DFT results

crystal & space group & theory & remark & magnetic moment [μB/atom] \\
\hline
tetragonal Nb3CoFe2 & P4/mmm & DFT-LDA & - & 0.53 \\
monoclinic C8H5NiS5 & P2_1 & r2SCAN+rVV10 & - & 0.05 \\
cubic CrFe3 & Pm-3n & DFT (PBEsol) & doubtful & 1.32 \\
tetragonal HgNiC4N4S4 & I-4 & HSE06 hybrid DFT & - & 0.14 \\